DFT results

Compound	System	Method	Remark	Conduction band minimum at 0.53 of the way along Γ–K relative to the top vacuum level [eV]	Fraction of the CBM probability density in layer 1 from the bottom [%]	Fraction of the CBM probability density in layer 2 from the bottom [%]	Fraction of the CBM probability density in layer 3 from the bottom [%]	Fraction of the CBM probability density in layer 4 from the bottom [%]	Fraction of the CBM probability density in layer 5 from the bottom [%]
5-layer stack of WSe2 in AbA CaC AbA BcB CbC stacking	sites lettered from the bottom, anions in capitals	HSE06 on r2SCAN+rVV10 geometries	not checked against measurements	-3.646	12	36	30	16	6